DFT results

[hybrid DFT (HSE06)] Cu4Ag3Rh in P2/m: DOS within ~0.2 eV of EF = 0.344 states/eV per atom
[PET-OMat-S (machine-learned potential)] Ga2Au2Sr in Fddd: mean atomic volume = 23.3 Å³ per atom